Calculations on AcMnTeO6 [P312] with SevenNet-0 (machine-learned potential) yield a mean atomic volume of 14.9 Å3/atom.

Calculations on CdAg<sub>2</sub>CsF<sub>5</sub> [Immm, #71] with LDA (VWN) yield a m<sub>e</sub>* of 0.40 m_e.